First-principles data

Within optB86b-vdW+U, uranium(V,VI) oxide (U3O8) (space group P-62m, hexagonal) (Amm2 symmetry before relaxation) (remark: doubtful: it includes the strain energy of another functional's geometry) is found to have an E − E(Cmmm) of 66.28 meV atom⁻¹.